{"compound": "L10 NiFe", "system": "+2% [001] uniaxial strain", "method": "GGA-PBEsol", "remark": "without LO-TO splitting", "highest-frequency Γ mode without LO–TO splitting [cm⁻¹]": 290}